Calculated properties

Formula; Space group; Case; Theory; Remark; Result
gas-phase dissociative electron attachment e⁻ + SiH3(tBu) → SiH2(tBu)⁻ + H; -; -; PBE0-D3(BJ)//ωB97X-D3(BJ); not checked against measurements; 0 K thermochemical limit for the reaction 2.52 eV
the reaction RhH(PF3)3* → Rh(PF3)3* + H* on Al/Rh-terminated RhAl(110); -; -; harmonic transition-state theory on RPBE//rev-vdW-DF2; -; "base-10 logarithm of the forward reaction rate constant in s⁻¹ at 200 °C 12.3; base-10 logarithm of the forward reaction rate constant in s⁻¹ at 300 °C 12.5; base-10 logarithm of the forward reaction rate constant in s⁻¹ at 400 °C 12.6; log₁₀(k_−1/s⁻¹), reverse step, per site with θ = 1 for each reacting adsorbate, T = 300 °C 9.9"
gaseous FeCl3; -; name: iron trichloride; r2SCAN-D4//ωB97X-D3(BJ); "not checked against measurements; a ground state's spin is unsure"; adiabatic ionization energy 10.85 eV
step in which adsorbed NH3 and adsorbed O react to give adsorbed NH2 and adsorbed OH on Mo(110); -; -; harmonic transition-state theory on optB88-vdW//rev-vdW-DF2; "the same calculation in rev-vdW-DF2 missed its lab check on barriers; the barrier may be too low, as DFT didn't follow the whole path"; log₁₀(k_−1/s⁻¹), reverse step, per site with θ = 1 for each reacting adsorbate, T = 300 °C 7.9
amorphous InGaZnO4 quenched at 270 K/ps; -; "O atom (bonded to 1 In, 1 Ga and 2 Zn; 3.96 Å from the defect) at interstitial H (charge +1; as a hydroxyl; nearest metals Ga at 2.3 Å, Ga at 2.7 Å, Zn at 2.7 Å, In at 2.8 Å and Zn at 3.0 Å)"; HSE06 on r2SCAN geometries; "such values missed their lab check; a learned potential made the glass"; ¹⁷O quadrupolar coupling constant C_Q -3.23 MHz
elementary step Al(CH3)3Cl* + Ti(CH3)Cl2* → Ti(CH3)2Cl2* + Al(CH3)2Cl* on Al-terminated Al3Ti(110); -; -; harmonic transition-state theory on RPBE//rev-vdW-DF2; "the saddle is only one stage's, and another may be higher; DFT didn't follow the whole path"; "log10 of the forward rate constant in site⁻¹ s⁻¹ at 200 °C and unit coverages 8.1; log10 of the forward rate constant in site⁻¹ s⁻¹ at 300 °C and unit coverages 8.7; log10 of the forward rate constant in site⁻¹ s⁻¹ at 400 °C and unit coverages 9.2"
gaseous TeO2Cl; -; name: chlorodioxotellurium; r2SCAN-D4//ωB97X-D3(BJ); not checked against measurements; "vertical IP 10.68 eV; adiabatic ionization potential with rearrangement of the cation 9.59 eV; vertical first electron affinity 3.95 eV; vertical electron detachment energy of the anion 4.32 eV"
quartz (silica); P3221, #154; P dopant on a Si site paired with a Mg dopant on a Si site, charge 0, spin 1/2, about C1 symmetry, nucleus: Si with 4 O at 1.60 to 1.65 Å, 1.65 Å from the atom with the most spin; DFT-HSE06; "HSE06, which gave the structure, may spread the hole too far; the isotropic part lacks core polarization"; "²⁹Si Fermi contact term 34.1 MHz; anisotropic part b of the silicon-29 hyperfine interaction (where A∥ = a + 2b) -0.99 MHz"
deprotonation of [In(C2H4NO2)(H2O)4]²⁺ in water to give [In(C2H4NO2)(OH)(H2O)3]⁺ and H⁺; -; ligand, in any protonation state: glycinate; r2SCAN-D4/SMD//B3LYP-D4 with 12 explicit outer waters; "the same calculation in ωB97M-V/SMD missed its lab check; the method's mean absolute error on like measurements is 2.6 log units"; pKa (25 °C) 1.4
intermediate in the aqueous cleavage of the Si-O bond of C8H24O4Si4 (SMILES C[Si]1(C)O[Si](C)(C)O[Si:1](C)(C)[O:2][Si](C)(C)O1, between its mapped atoms) by OH⁻; -; "3 further explicit waters, etchant at 1 mol/L, associative path; at this point: adduct"; B3LYP-D4/C-PCM; -; d(Si–O) for the bond to the leaving group 1.859 Å
aqueous [SnCl2(H2O)2]; -; seesaw, singlet; ωB97M-V/SMD//B3LYP-D4 with no outer waters; -; "HOMO level -9.114 eV; ε_LUMO (orbital may be diffuse) 0.665 eV; implicit-solvent free energy of solvation -104.9 kJ/mol; dipole magnitude 10.05 D"
interstitial O in amorphous In-Ga oxide (In:Ga = 3:1); -; at a site where it rests at charge 0 as a peroxide ion, with O bonded to In at 2.11 Å, In at 2.13 Å, and O bonded to In at 2.12 Å, Ga at 2.14 Å; HSE06 (relaxed in HSE06); "a learned potential made the glass; not checked against measurements, and a related check on crystals missed; one site in one model; includes a lasting rearrangement of the glass"; "transition level ε(0/-) measured down from the CBM 0.12 eV; transition level ε(0/2-) measured from the VBM 1.63 eV; transition level ε(0/-) measured from the VBM 2.18 eV"
a free-standing (101) film of 8 cation layers cut from polar orthorhombic (Pca21) HfO2; -; polar axis c, with 1 HCl taken up on each face per 36 Å² cell; r2SCAN+rVV10; "not checked against measurements; includes the effect of the field from its faces' net charge; it may have no barrier to the lower form; only metastable"; "surface excess stress per side of the slab, parallel to the 5.01 Å cell axis (negative if compressive) -2.77 N/m; half the slab's total excess 2D stress perpendicular to the 5.01 Å lattice vector (tensile positive) 1.15 N/m; magnitude of the excess shear stress per face along the 5.01 Å cell edge 0.59 N/m"
tetragonal lead titanate; -; Co dopant on a Pb site; DFT-r2SCAN; -; "unpaired-electron count n_unp at a net charge of +1 2; local magnetic moment on the Co atom in charge state +1, within its PAW sphere 1.77 Bohr magnetons"
reaction cod* → cyclo[CCH2CH2CHCHCH2CH2CH]* + H* on Ir(211); -; cod: 1,5-cyclooctadiene; harmonic transition-state theory on RPBE//rev-vdW-DF2; -; "base-10 logarithm of the forward reaction rate constant in s⁻¹ at 200 °C 7.2; base-10 logarithm of the forward reaction rate constant in s⁻¹ at 300 °C 8.1; base-10 logarithm of the forward reaction rate constant in s⁻¹ at 400 °C 8.8; log₁₀(k_−1/s⁻¹), reverse step, per site with θ = 1 for each reacting adsorbate, T = 300 °C 4.1; log10 of the reactive sticking probability at 300 °C 0.0"
SiI3N(CH3)2* → N(CH3)2* + SiI3* on the Si-terminated C49-TiSi2(021) surface (a < c < b); -; -; harmonic transition-state theory on r2SCAN+rVV10//rev-vdW-DF2; "the same calculation in rev-vdW-DF2 missed its lab check on barriers; the surface itself rearranges; an adsorbate has partly split; only an estimate, as no saddle converged"; log₁₀(k_−1/s⁻¹), reverse step, per site with θ = 1 for each reacting adsorbate, T = 300 °C -9.1
gas-phase ion-pair formation e⁻ + MoO2Cl(OtBu) → MoO2Cl⁻ + OtBu⁺ (rearranged) + e⁻; -; -; ωB97M-V//ωB97X-D3(BJ); "not checked against measurements; a ground state's spin is unsure"; 0 K thermochemical limit for the reaction 7.52 eV
θ-TaN; P-6m2; S on Ta's site; RPBE; "a doubtful electronic state; not checked against measurements"; "minimum principal component of the elastic dipole tensor (positive = expansive) 2.6 eV; P_2, elastic dipole tensor eigenvalue with P_1 ≤ P_2 ≤ P_3 (positive for expansion) 5.8 eV; elastic dipole tensor, max. principal value (> 0 for expansion) 5.8 eV"
gas-phase reaction SeH(NCO) → SeH + NCO; -; -; a collision-limit estimate on r2SCAN-D4//PBE0-D3(BJ); not checked against measurements; "log₁₀ of the upper-bound high-pressure-limit rate coefficient in s⁻¹ at 200 °C -9.3; log₁₀ of the upper-bound high-pressure-limit rate coefficient in s⁻¹ at 300 °C -4.7; log₁₀ of the upper-bound high-pressure-limit rate coefficient in s⁻¹ at 400 °C -1.5"
neutral Ge atom interacting with a neutral Sb atom in vacuum; -; most stable electronic state found, E = 0 for the dissociated atoms; scalar-relativistic Hartree-Fock; not checked against measurements; "interaction energy ΔE_int at 0.7 Å 793.1 eV; interaction energy ΔE_int at 0.8 Å 486.9 eV; interaction energy ΔE_int at 0.9 Å 297.7 eV; interaction energy ΔE_int at 1 Å 183.8 eV; interaction energy ΔE_int at 1.1 Å 116.1 eV; interaction energy ΔE_int at 1.2 Å 75.07 eV"
Cl-terminated Si(001)-(2×1) except at the reaction site; -; reaction GeH3C4H9(g) → GeH2C4H9* + H* (dissociative adsorption) at the two atoms of one dimer (bare Si and bare Si), 2.36 nm² surface cell; RPBE//r2SCAN+rVV10; r2SCAN+rVV10 missed its lab check on barriers; "E_a from the adsorbed state 0.08 eV; saddle-point energy relative to the separated reactants 0.23 eV; barrier for the reverse reaction 1.51 eV; E_a,overall (largest energy increase from any state to a later one) 0.23 eV"
amorphous In-Ga-Zn-O (In:Ga:Zn = 2:1:1); -; "O atom (bonded to 2 In and 2 Zn; 3.64 Å from the defect) at interstitial H (charge -1; as a hydroxyl; nearest metals Zn at 2.5 Å, Ga at 2.8 Å, In at 2.8 Å, In at 3.0 Å and In at 3.0 Å)"; LAK on r2SCAN geometries; "such values missed their lab check; a learned potential made the glass; it may ionize in a larger cell; metals trap two of the electrons, and in HSE06 such forms are almost never as stable as charge +1"; ¹⁷O quadrupolar coupling constant C_Q -1.68 MHz
brookite TiO2 with 4 Al for Ti and 4 Ta for Ti in 8 formula units; -; lowest-energy configuration found, zero stress; DFT-PBEsol; "the same calculation in r2SCAN+rVV10 missed its lab check; these methods wrongly put other TiO2 phases below rutile; the brookite cell's phonons weren't tested"; relative phase energy E − E(rutile) -28.2 meV per formula unit
cubic dysprosium oxide (Dy2O3); Ia-3, #206; Ca dopant on a Dy site, lattice site of multiplicity 8 and Wyckoff letter a, bonded to 6 O, bond lengths averaging 2.28 Å; r2SCAN with HSE06 band edges + a polaron self-interaction correction; "the host's gap may be too narrow; this method missed its lab check; 4f levels left out"; "transition level ε(0/-) measured from the VBM 0.97 eV; transition level ε(0/-) measured down from the CBM 4.48 eV"